DFT results

barium hafnium tin oxide (Ba3HfSn2O9) (P-3m1, No. 164), In_{Sn}, 1 in 6
functional: vdW-DF2
largest spin moment on one atom: 0.050 μB

zinc-blende ZnSe (F-43m), Pb substituting for Zn, 12.5% Pb
functional: DFT-r2SCAN
calculated gap between filled and empty levels: 0.000 eV

Sr2PdZn3Ga4 (C222), Al substituting for Ga (site 2 of 3), 1 in 12
functional: DFT-PBEsol
density of states within about 0.4 eV of the Fermi level: 0.431 states/eV per atom

In6NP4As (P3m1, No. 156)
functional: DFT-r2SCAN
lattice constant a: 4.097 Å
lattice constant c: 20.15 Å

intermetallic YZrBi (I4/mmm, No. 139), (100) surface, 8.5 Å film
functional: DFT-HSE06
density of states within about 0.2 eV of the Fermi level: 0.929 states/eV per atom

CoZrBC, film with its surfaces parallel to the (100) planes, about 10 Å thick (on the ordered crystal's own axes), with Pt for the outermost Co
functional: DFT-HSE06
density of states within about 0.2 eV of the Fermi level: 0.255 states/eV per atom

barium strontium uranium oxide (Ba2SrUO6) (R-3, No. 148), V_{Ba}[0], 30-atom cell
functional: DFT-PBEsol
mean outward shift of the defect site's first shell of neighbours: 0.244 Å
largest shift of a host atom: 0.260 Å

rutile CrO2 (P42/mnm), (100) surface, 8.8 Å film
functional: DFT-r2SCAN
work function: 6.59 eV

InSn (Pmmn), (001) surface, 13.4 Å film
functional: DFT-PBEsol
surface energy: 0.44 J/m2

ordered Si0.5Ge0.25Sn0.25 (Ama2, No. 40), (100) surface, 8.0 Å film, hydrogen-capped
functional: DFT (LDA)
ionization potential: 4.51 eV

K4NaAt5 (R-3m), (11-20) surface, 10.0 Å film
functional: mBEEF
ionization potential: 5.65 eV

intermetallic Zr2PtPdGa2 (P-6m2, No. 187), (11-20) surface, 11.2 Å film
functional: optPBE-vdW
remark: doubtful: it includes the strain energy of another functional's geometry
surface energy: 1.74 J/m2